Calculations on TaW (Cmme) (-0.5% biaxial strain in the (100) plane) with r²SCAN yield an a of 3.243 angstrom, a unit-cell parameter b of 4.597 angstrom, a c lattice constant of 9.024 angstrom, a theoretical density of 18.01 g/cc, a mean NN distance of 2.738 angstrom and a shortest Ta–neighbor distance in the first coordination shell of 2.777 angstrom. With DFT-LDA, we obtain for NaYAsBr (R3m, No. 160) (+2% (0001) biaxial strain) an a of 4.206 angstrom, a c lattice constant of 20.26 angstrom, a theoretical density of 4.281 g/cc, a mean NN distance of 2.863 angstrom, a shortest Y–neighbor distance in the first coordination shell of 2.742 angstrom and a longest Y bond length in the first coordination shell of 3.064 angstrom. With GGA-PBE, we obtain for CdIn$_{2}$SiO$_{6}$ (P4/mmm, No. 123) (at 8 gigapascals) an a of 3.874 angstrom, a c lattice constant of 7.734 angstrom, a theoretical density of 6.670 g/cc, a mean NN distance of 2.001 angstrom, a shortest O–neighbor distance in the first coordination shell of 1.657 angstrom and a longest O bond length in the first coordination shell of 1.937 angstrom. With GGA-PBEsol, we obtain for ilmenite-type ZnGeO$_{3}$ (at 4.5 gigapascals) an a of 4.954 angstrom, a c lattice constant of 13.67 angstrom, a theoretical density of 6.376 g/cc, a mean NN distance of 1.891 angstrom, a shortest Ge–neighbor distance in the first coordination shell of 1.869 angstrom and a longest Ge bond length in the first coordination shell of 1.934 angstrom. Measurements on ZnGeO3 (ilmenite type, high-pressure phase, R-3) find a = 4.957, c = 13.86 Å. With r²SCAN, we obtain for Pd$_{2}$Au$_{3}$Ag (C2/m, No. 12) an a of 4.972 angstrom, a unit-cell parameter b of 8.637 angstrom, a c lattice constant of 4.917 angstrom, a theoretical density of 15.20 g/cc, a mean NN distance of 2.846 angstrom and an interaxial angle β in the conventional cell of 109.4 °. Calculations on hexagonal BN with rev-vdW-DF2 yield an a of 2.510 angstrom, a c lattice constant of 6.548 angstrom, a theoretical density of 2.307 g/cc, a mean NN distance of 1.449 angstrom, a shortest B–neighbor distance in the first coordination shell of 1.449 angstrom and a longest B bond length in the first coordination shell of 1.449 angstrom. When BN (P63/mmc) is measured, a = 2.5, c = 6.66 Å (hexagonal, 298 K) and the density is 2.25 g/cm³ (graphite-like, crystal specific gravity). With GGA-PBE, we obtain for In$_{2}$SbAs (P-4m2, No. 115) (at 4 gigapascals) an a of 4.423 angstrom, a c lattice constant of 6.238 angstrom, a theoretical density of 5.802 g/cc and a mean NN distance of 2.676 angstrom. Calculations on VFeP$_{8}$ (C2/c, No. 15) with GGA-PBE yield an a of 5.190 angstrom, a unit-cell parameter b of 10.79 angstrom, a c lattice constant of 11.07 angstrom and an interaxial angle β in the conventional cell of 94.80 °. Calculations on MgZn$_{2}$S$_{2}$Te (Imm2, No. 44) with GGA-PBE yield an a of 4.069 angstrom, a unit-cell parameter b of 4.118 angstrom, a c lattice constant of 17.32 angstrom, a theoretical density of 3.968 g/cc and a mean NN distance of 2.453 angstrom. Calculations on Hf$_{3}$Nb$_{2}$O$_{10}$ (I4/mmm, No. 139) with r²SCAN yield an a of 3.552 angstrom, a c lattice constant of 24.93 angstrom, a theoretical density of 9.305 g/cc, a mean NN distance of 2.166 angstrom, a shortest O–neighbor distance in the first coordination shell of 2.159 angstrom and a longest O bond length in the first coordination shell of 2.515 angstrom. With GGA-PBEsol, we obtain for GaP (R-3m) (-0.75% biaxial strain in the (0001) plane) an a of 3.799 angstrom, a c lattice constant of 19.11 angstrom, a theoretical density of 4.200 g/cc, a mean NN distance of 2.279 angstrom, a shortest Ga–neighbor distance in the first coordination shell of 2.357 angstrom and a longest Ga bond length in the first coordination shell of 2.446 angstrom. Experimentally, unstrained GaP (zincblende, F-43m) has a density of 4.14 g/cm³ (300 K). With GGA-PBEsol, we obtain for anatase-type ZrO2 (I41/amd) (-1% biaxial strain in the (001) plane) an a of 3.961 angstrom, a c lattice constant of 10.80 angstrom, a theoretical density of 4.828 g/cc, a mean NN distance of 2.054 angstrom, a shortest Zr–neighbor distance in the first coordination shell of 2.054 angstrom and a longest Zr bond length in the first coordination shell of 2.157 angstrom. Experimentally, unstrained ZrO2 (monoclinic, P21/c) has a density of 5.73 g/cm³ (free from Hf).